Computed values

According to r2SCAN+rVV10, GeH4 (#15) (at 2 GPa) has a hole conductivity effective mass (directional harmonic mean) of 0.843 m_0. At the PET-OMat-S (machine-learned potential) level, MnFe3N4 (#215) shows a formation energy of -0.3 eV/atom. According to HSE, CuZn2P2O8 (#2) has an average volume per atom of 11 Å^3/atom. At the r²SCAN level, TaNbPd6 (P21/m) (at 8 GPa) shows a density of states N(E) averaged over approximately E_F ± 0.4 eV of 0.510 states/eV per atom. At the BLYP level, TaCoNi2 (#123) shows a density of states N(E) averaged over approximately E_F ± 0.2 eV of 0.258 states/eV per atom and a mean Fermi speed of 2.886 10⁵ m/s. At the GGA-PBEsol level, SrTe3 (#113) shows a frequency of the lowest Γ-point optical mode (negative values denote imaginary frequencies) of 24.36 1/cm. At the HSE level, HfZr2TiO8 (#139) shows a strong-absorption edge at α = 10 × 10⁴ cm⁻¹ of 3.966 eV, a 589 nm reflectivity of 16.73 %, a real refractive index (589 nm) of 2.384, an extinction coefficient at 589 nm of 0.000, a real refractive index (193 nm) of 2.783 and an extinction coefficient at 193 nm of 1.191. According to optB88-vdW, CaBaTi2O6 (P4mm) has a formation energy of -3.5 eV/atom. According to HSE, Co3Pd2Fe3 (P3m1) (on the lattice of Co3Pd2Ge3) has a magnetic moment of 2.0 μ_B/atom. According to MACE-MPA-0 (machine-learned potential), LaY3Ag4O4 (#107) (-2% biaxial strain in the (100) plane) has a strain energy E_s of 7.753 meV atom⁻¹ and a mean biaxial stress (tension positive) of -3.349 GPa. According to r2SCAN+rVV10, C22H10Cl4N2 (#2) (at 6 GPa) has a calculated band-gap energy of 1.3 eV. At the SevenNet-l3i5 (machine-learned potential) level, Hf6CuTeSe (#174) shows a C44 of 54.19 GPa, a ν_VRH of 0.348, a polycrystalline P-wave velocity of 3.519 km s⁻¹, a polycrystalline shear wave velocity of 1.698 km s⁻¹ and a Debye temperature (elastic) of 208.9 K. At the SOGGA level, Ag2CuSn2 (#12) shows an average volume per atom of 19 Å^3/atom. At the SOGGA level, SnGaF5 (#15) shows an average volume per atom of 15 Å^3/atom. At the revM06 level, ReSTe (#216) (+3% biaxial strain in the (111) plane) (remark: doubtful: the step to a band edge, which was taken from another method's bands, may not hold here) shows a calculated band-gap energy of 1.4 eV. At the HSE06+BSE level, TiO2 (P63/mmc) shows a binding energy of the first direct exciton of 1.216 eV, an energy of the lowest optically active exciton of 3.709 eV, a strong-absorption edge at α = 10 × 10⁴ cm⁻¹ of 3.515 eV, a 589 nm reflectivity of 10.05 % and a real refractive index (589 nm) of 1.928. In experiments on TiO2 (phase not stated), the refractive index is 2.58. In experiments on TiO2 (rutile, P42/mnm), the exciton binding energy is 6 meV.